Calculated properties

amorphous Si94B6 oxide | r2SCAN+rVV10 (remark: a learned potential made the glass; this method failed its lab check; its conductivities tend to be low) | thermal conductivity (Allen-Feldman, 300 K): 0.947 W m⁻¹ K⁻¹ | thermal diffusivity a (T = 300 K): 0.581 mm²/s
amorphous Ta$_2$O$_5$-WO$_3$-GeO$_2$ (molar ratio 37.9:46.9:15.2) | r²SCAN (remark: a learned potential made the glass) | ε_s: 11.450